Simulation summary

With HSE06+rVV10 on r2SCAN+rVV10 geometries, we obtain for Bi adatom on free-standing 1L 1H-WSe₂ with a V_W + 3V_Se defect complex of adjacent sites, cut from the upper face (remark: the same calculation in r2SCAN+rVV10 missed its lab check) a binding energy (at its deepest site, against the free atom, positive if bound) of 2.94 eV, an energy relative to the free atom (at the transition state for passing through) of -1.46 eV, an energy relative to an adatom on the pristine sheet (at its deepest site) of -2.60 eV and an energy relative to an adatom on the pristine sheet (at the transition state for passing through) of -1.12 eV. With ωB97M-V//ωB97X-D3(BJ), we obtain for CoCl(OH)⁺ → OH⁺ + CoCl (gas phase) (remark: not checked against measurements) a dissociation energy at 0 K of 6.84 eV. Calculations on the gas-phase reaction SiF4(py) → SiF4 + pyridine (py: pyridine) with a collision-limit estimate on PBE0-D3(BJ) (remark: not checked against measurements; at the collision or kT/h limit) yield a log10 of an upper bound on the high-pressure rate constant in s⁻¹ (200 °C) of 13.0. With r2SCAN+rVV10, we obtain for an unsupported 8-cation-layer (011) slab cleaved from ferroelectric o-ZrO₂ (Pca21) (polar along c, 1×2 lateral cell, O²⁻ excess on the positive face and equal deficit on the negative face, each 1 per 76 Å²) (remark: not checked against measurements) a change from the bulk in the spacing between cation layers 1 and 2 (counted from the polarization's positive face) of -16.7 %, a change from the bulk in the spacing between cation layers 2 and 3 (counted from the polarization's positive face) of 5.1 %, a change from the bulk in the spacing between cation layers 3 and 4 (counted from the polarization's positive face) of -3.1 %, a change from the bulk in the spacing between cation layers 4 and 5 (counted from the polarization's positive face) of 1.5 %, a change from the bulk in the spacing between cation layers 5 and 6 (counted from the polarization's positive face) of -2.0 % and a change from the bulk in the spacing between cation layers 6 and 7 (counted from the polarization's positive face) of 5.3 %. Calculations on an O atom (bonded to 3 In; 3.44 Å from the defect) at an O vacancy (charge +2; the missing O was bonded to 3 In and 1 Zn; nearest metals Zn at 2.1 Å, In at 2.2 Å, In at 2.5 Å, In at 2.7 Å and Zn at 3.4 Å) in In-Zn-O in the amorphous phase (In:Zn at. ratio 1:1) with DFT-r2SCAN (remark: such values missed their lab check; a learned potential made the glass) yield a quadrupole coupling C_Q of ¹⁷O of -2.63 MHz and a field-gradient asymmetry η of 0.51. With harmonic transition-state theory on RPBE//rev-vdW-DF2, we obtain for the reaction cyclo[CH2CH2CH2CHCHCH]* → chd* + H* on Mo/N-terminated β-Mo2N(001) (chd: 1,3-cyclohexadiene) a log10 of the forward rate constant in s⁻¹ (200 °C) of 10.0, a log10 of the forward rate constant in s⁻¹ (300 °C) of 10.6, a log10 of the forward rate constant in s⁻¹ (400 °C) of 11.0 and a log10 of the backward rate constant in s⁻¹ (300 °C, per site at unit coverages) of 6.7. With DD-PBE0, we obtain for the nitrogen-on-oxygen substitutional defect in amorphous indium-gallium-zinc oxide (In:Ga:Zn molar ratio of 1:2:1) (O site, d(Ga–O) = 1.82, 1.90 Å and d(In–O) = 2.20 Å in the defect-free cell) (remark: a learned potential made the glass; not checked against measurements, and a related check on crystals missed; one site in one model) a transition level below conduction band (+1/-1) of 1.47 eV and a transition level above valence band (+1/-1) of 2.34 eV. Calculations on an O atom (bonded to 2 Si at 1.63 to 1.65 Å with an angle of 140°; 3.2 Å from the defect's centre; 2.3 Å into the amorphous SiO2 from the interface at the Ga face (0001) of GaN) at an O vacancy (charge 0; 4.4 Å into the amorphous SiO2 from the interface at the Ga face (0001) of GaN) in a stack of GaN/SiO₂ heterostructure formed on the polar surfaces of GaN with r2SCAN ΔSCF on HSE06 geometries (remark: atoms' shifts narrowly missed their lab check; one small model of the interface) yield a core-level O 1s binding-energy shift (relative to the mean line inside the amorphous SiO2 without the defect) of -0.43 eV. Calculations on an O atom (bonded to 1 In and 2 Ga; 3.77 Å from the defect) at an O vacancy (charge +2; the missing O was bonded to 2 Ga and 1 Zn; nearest metals Ga at 2.1 Å, Ga at 2.7 Å, Zn at 2.7 Å, Ga at 3.4 Å and Zn at 3.9 Å) in amorphous phase of InGaZnO₄ (270 K/ps quench) with DFT-r2SCAN (remark: such values missed their lab check; a learned potential made the glass) yield a quadrupole coupling C_Q of ¹⁷O of 5.62 MHz and a field-gradient asymmetry η of 0.64. Calculations on Ti(NH)Cl₂(a) → Ti(NH)Cl(a) + Cl(a) on TiN(100)-N/Ti with rev-vdW-DF2 (remark: this method puts whole depositions too far uphill) yield a reaction energy (each species adsorbed separately) of 0.94 eV. With RPBE//rev-vdW-DF2, we obtain for CH₃C(CH)C(CH₂)(CH₃)O adsorbed on the Ru(0001) surface (remark: the same calculation in rev-vdW-DF2 missed its lab check) a formation energy (against CH4(g), H2O(g) and H2(g)) of 7.12 eV. With rev-vdW-DF2, we obtain for SiH₂F* on Si-terminated t-WSi₂(112) (remark: some starts fell apart, so it may be short-lived) a net Bader charge on the adsorbate of 0.00 e, a work function change on adsorption (one adsorbate per 1.24 nm²) of 0.21 eV and a highest harmonic wavenumber of the adsorbate of 2141 cm-1. Calculations on the reaction CF3* → CF2* + F* on Co(0001) with r2SCAN+rVV10//rev-vdW-DF2 (remark: the same calculation in rev-vdW-DF2 missed its lab check) yield an activation barrier from the adsorbed reactant of 0.19 eV. Calculations on one HCl molecule in PSG with a 1:8 P:Si atomic ratio (modeled as Si₃₂P₄O₇₄) (bottleneck of one cell, ring = 8 Si + 8 O, d(bottleneck center–nearest atom) = 2.17 Å in the unperturbed host, guest–host d_min = 2.29 Å for H···O) with r2SCAN+rVV10 (remark: not checked against measurements; the glass is a bond-switching model; for the intact gas, which may also react with the glass) yield a barrier to permeation (highest point of the easiest path through the glass, relative to the free gas) of 1.08 eV, a barrier to diffusion (highest point of the easiest path through the glass, relative to the lowest site) of 1.56 eV and a zero-point correction to the barrier to permeation of 0.06 eV. Calculations on Al(CH₃)₂Cl₂(a) → Al(CH₃)₂Cl(a) + Cl(a) on Al₃Sc(111)-Al/Sc with rev-vdW-DF2 (remark: this method missed its lab check) yield an activation barrier from the adsorbed reactant of 0.10 eV. With LAK on r2SCAN geometries, we obtain for an O atom (bonded to 1 In, 1 Ga and 1 Zn; 3.20 Å from the defect) at an O vacancy (charge +2; the missing O was bonded to 2 In and 1 Ga; nearest metals Ga at 2.2 Å, In at 2.5 Å, In at 2.6 Å, Ga at 3.1 Å and In at 3.4 Å) in amorphous phase of In-Ga-Zn-O with 1:4:1 cation stoichiometry (remark: such values missed their lab check; a learned potential made the glass) a quadrupole coupling C_Q of ¹⁷O of 5.20 MHz. With DD-RSH-CAM, we obtain for a P interstitial defect in CuAu-I GaAlAs₂ (atomically ordered alloy) (remark: a lower state may be missing; a further charge may be stable; this method missed its lab check) a highest stable charge of 1 e and a lowest stable charge of -1 e. With scalar-relativistic r2SCAN, we obtain for an isolated pair of neutral Al atoms (lowest electronic state found, spin-unrestricted) a net number of unpaired spins (1.1 Å apart) of 2, a net number of unpaired spins (1.2 Å apart) of 2, a net number of unpaired spins (1.3 Å apart) of 2, a net number of unpaired spins (1.4 Å apart) of 2, a net number of unpaired spins (1.5 Å apart) of 2 and a net number of unpaired spins (1.6 Å apart) of 2. With rev-vdW-DF2//r2SCAN+rVV10, we obtain for O₂ adsorbed on amorphous HfO₂ (F: 6.7 nm⁻²) (adsorbed without dissociation, 0.84/nm²) (remark: not checked against measurements; one small patch, and a learned potential made the glass; the surface is metastable, as it has a lower form) an adsorption energy (negative if bound) of -0.21 eV. With scalar-relativistic r2SCAN, we obtain for a system of two uncharged Ta atoms in free space (minimum-energy electronic state among those found) an energy of the next electron configuration found above the lowest (2 Å apart) of 0.31 eV. With DFT-r2SCAN, we obtain for an O vacancy with added N near the interface of amorphous SiO2 on amorphous InGaZnO4 (3.3 Å into the amorphous InGaZnO4 from interface 1) (remark: one site in one model; one charge is only metastable; the glass itself may hold the carrier; includes a wider rearrangement of the stack; an unsure charge correction; its depth differs with its charge; the same calculation in HSE06 missed its lab check) a transition level above valence band of amorphous InGaZnO4 (+3/+2) of 1.57 eV. With optB86b-vdW on r2SCAN geometries, we obtain for dissolved Al in V2N in P-31m (rich limits set by the pure elements or spontaneous vacancies, ignoring other compounds) (remark: the same calculation in r2SCAN missed its lab check) an equilibrium activation energy of diffusion by V vacancies, from its most stable site (V-rich) of 5.32 eV and an equilibrium activation energy of diffusion by V vacancies, from its most stable site (N-rich) of 3.68 eV. With r2SCAN+rVV10, we obtain for a C atom (in C2H5; bonded to 3 H and C; one of 2 alike) of reacted GaEt3 (split into C2H5Ga (on Ni) and 2 × C2H5 (on Si)) on clean (010) face of orthorhombic NiSi (Pnma, shortest axis b) (adsorbed at an areal density of 0.89/nm²) (remark: the thin slab distorts; the surface is metastable, as it has a lower form; other products may be lower) a bond length C-H of 1.09 Å, a bond length C-C of 1.53 Å and a height above the adsorbate-free surface's top heavy atom of 2.5 Å. Calculations on an O vacancy with added NH (charge 0; 1.2 Å into the amorphous InGaZn4O7 from the interface; nearest its centre are H at 0.5 Å, N at 0.5 Å and Ga at 2.0 Å) in a stack of a-HfO₂-coated a-InGaZn₄O₇ with PBEsol on HSE06 geometries (remark: atoms' shifts narrowly missed their lab check; one small model of the interface) yield an initial-state Ga 2p binding-energy shift caused by the defect (one atom 2.0 Å from the defect's centre) of 0.00 eV, an initial-state Zn 2p binding-energy shift caused by the defect (one atom 2.1 Å from the defect's centre) of 0.00 eV, an initial-state Hf 4f binding-energy shift caused by the defect (one atom 2.3 Å from the defect's centre) of -0.03 eV, an initial-state O 1s binding-energy shift caused by the defect (one atom 2.6 Å from the defect's centre) of 0.01 eV, an initial-state Zn 2p binding-energy shift caused by the defect (one atom 2.7 Å from the defect's centre) of 0.14 eV and an initial-state O 1s binding-energy shift caused by the defect (one atom 2.8 Å from the defect's centre) of -0.08 eV. Calculations on the aqueous half-reaction [TiO(OH)3]⁻ + H2O + H⁺ + e⁻ ⇌ [Ti(OH)4(H2O)]⁻ with PBE0-D3(BJ)/SMD//B3LYP-D4 with no outer waters (remark: the same calculation in ωB97M-V/SMD missed its lab check; the method's mean absolute error on like measurements is 0.38 V) yield a standard reduction potential vs SHE of -0.96 V. Calculations on Al/Co-terminated CoAl(110) with adsorbed CH₂N with rev-vdW-DF2 yield a net Bader charge on the adsorbate of -1.03 e, a work function change on adsorption (one adsorbate per 0.91 nm²) of -0.28 eV and a highest harmonic wavenumber of the adsorbate of 3034 cm-1. With G0W0 from r2SCAN + r2SCAN relaxation energies, we obtain for a Sb atom occupying an Al lattice site in YAl₃N₄ in Cm, No. 8 (ordered alloy, Wyckoff position 2a, coordinated by 4 N at an average distance of 1.96 Å) (remark: a charge may not be stable; the host's gap may be too narrow; not converged with the cell's size; not checked against measurements) a transition level above valence band (+2/+1) of 1.96 eV and a transition level above valence band (+1/0) of 1.76 eV. With ωB97M-V//ωB97X-D3(BJ), we obtain for I⁻ formation from gaseous TiOI by electron-induced ion-pair dissociation, leaving TiO⁺ (remark: not checked against measurements) a thermochemical threshold energy at 0 K of 7.14 eV. With scalar-relativistic r2SCAN, we obtain for a two-atom system of uncharged P and Pb in free space (for the lowest-energy unrestricted determinant found) a net number of unpaired spins (2.2 Å apart) of 1. Calculations on tantalum carbide (1 1 0) in Fm-3m, No. 225 (15.8 Å thick slab, stepped cleavage, 4.46 × 6.31 Å surface cell, C atom 1.50 Å below the topmost atom) with DFT-r2SCAN (remark: may depend on the slab's thickness; r2SCAN probably overstates the clean faces' magnetism) yield a Bader charge of -1.79 e and a shortest C-Ta distance of 2.017 Å. Calculations on a two-atom system of uncharged H and Ne in free space (minimum-energy electronic state among those found) with scalar-relativistic r2SCAN yield a highest occupied orbital energy (0.25 Å apart) of -3.00 eV, a highest occupied orbital energy (0.3 Å apart) of -3.01 eV, a highest occupied orbital energy (0.35 Å apart) of -3.02 eV, a highest occupied orbital energy (0.4 Å apart) of -3.03 eV, a highest occupied orbital energy (0.45 Å apart) of -3.03 eV and a highest occupied orbital energy (0.5 Å apart) of -3.04 eV. Calculations on an In atom (bonded to 6 O; 2.74 Å from the defect) at interstitial H (charge +1; as a hydroxyl; nearest metals Ga at 2.5 Å, Ga at 2.7 Å, In at 2.7 Å, In at 2.7 Å and Ga at 2.8 Å) in In-Ga-O in the amorphous phase (In:Ga at. ratio 1:1) with DFT-r2SCAN (remark: not checked against measurements; a learned potential made the glass; without the cell's charged background, about 0.2 eV higher per unit of positive charge; with the core hole its sign may differ) yield an initial-state In 1s binding-energy shift (relative to its element's mean in the defect-free film) of -0.12 eV and an initial-state In 1s binding-energy shift (relative to the same atom without the defect) of 0.12 eV.